{"formula": "low-density a-InGaZnO4 (ρ = 5.24 g/cm³)", "case": "O atom (bonded to 1 In and 2 Ga; 2.66 Å from the defect) at interstitial H (charge -1; as H on metal; nearest metals Ga at 1.6 Å, In at 2.0 Å, Ga at 2.9 Å, Ga at 3.1 Å and Ga at 3.1 Å)", "xc": "LAK on r2SCAN geometries", "remark": "such values missed their lab check; a learned potential made the glass; usually not the lowest form at this charge", "nuclear quadrupole coupling constant C_Q of ¹⁷O [MHz]": 4.89}